At the r2SCAN meta-GGA level, Ca2Pd3AgSb4 (P-4m2) shows an electrons per atom (filled shells, Sb 5p) of 3.8 and a band centre from the Fermi level (filled shells, Sb 5p) of -3.33 eV.
At the r2SCAN meta-GGA level, Y2MgPt3Si4 (P-4m2) shows an electrons per atom (filled shells, Y 4d) of 2.2, a band centre from the Fermi level (filled shells, Y 4d) of -2.78 eV, an electrons per atom (filled shells, Pt 5d) of 9.0, a band centre from the Fermi level (filled shells, Pt 5d) of -4.54 eV, an electrons per atom (filled shells, Si 3p) of 3.1 and a band centre from the Fermi level (filled shells, Si 3p) of -3.84 eV.
At the r2SCAN meta-GGA level, ZrTaSn (P4/nmm, no. 129) shows an electrons per atom (filled shells, Zr 4d) of 3.1, a band centre from the Fermi level (filled shells, Zr 4d) of -1.79 eV, an electrons per atom (filled shells, Ta 5d) of 4.1, a band centre from the Fermi level (filled shells, Ta 5d) of -2.02 eV, an electrons per atom (filled shells, Sn 5s) of 1.3 and a band centre from the Fermi level (filled shells, Sn 5s) of -8.29 eV.
According to r2SCAN meta-GGA, In₂Ga₉Sn (P4/mmm, no. 123) has an electrons per atom (filled shells, In 5s) of 1.1, a band centre from the Fermi level (filled shells, In 5s) of -4.84 eV, an electrons per atom (filled shells, In 5p) of 1.7, a band centre from the Fermi level (filled shells, In 5p) of -4.61 eV, an electrons per atom (filled shells, Ga 4s) of 1.3 and a band centre from the Fermi level (filled shells, Ga 4s) of -5.01 eV.